DFT (r2SCAN) run on tetragonal MgCd₄O₅ (space group I4̄, #82) finished: shear modulus G = 21.4 GPa, Young's modulus (Y) = 60.4 GPa, Poisson coefficient = 0.41, D_calc = 6.02 g/cm^3, bulk modulus B = 111 GPa, elastic anisotropy (universal index) = 2.6
DFT (r2SCAN) run on orthorhombic Sc₂HfNi₄Ge₂Si₂ (space group Immm, #71) finished: shear modulus G = 101 GPa, Young's modulus (Y) = 250 GPa, Poisson coefficient = 0.23, D_calc = 7.43 g/cm^3, bulk modulus B = 156 GPa, elastic anisotropy (universal index) = 0.06